Simulation summary

Crystal  Symmetry  System  Functional  Remark  Result
GaAlSb2  P-4m2  Cr on Al's site, an ordered alloy, with the pure elements as reservoirs  rev-vdW-DF2 with HSE06 band edges  not checked against measurements  energy of defect formation with the Fermi level at the gap centre 2.06 eV; thermodynamically stable charge state at E_F = E_VBM + E_g/2 0.00 e
α-cristobalite SiO2(101) with 4.9 single silanols per nm²  -  reaction O-H* + Mn(iPr-amd)2 → O-Mn(iPr-amd)* + HiPr-amd (first ligand exchange; iPr-amd = N,N'-diisopropylacetamidinato), 1.63 nm² cell  ωB97M-V//r2SCAN+rVV10  not checked against measurements  binding energy before reaction (negative if bound) -1.33 eV